Compound & Functional & Remark & Migration barrier of the Ni interstitial or interstitialcy (along [001]) [eV] & Migration barrier of the Ni interstitial or interstitialcy (along [1-20]) [eV] \\
\hline
Ni diffusion along the Σ5 (210)[001] symmetric tilt grain boundary in fcc Ag & RPBE & the same calculation in r2SCAN missed its lab check; may depend on the cell's width & 0.64 & 0.71 \\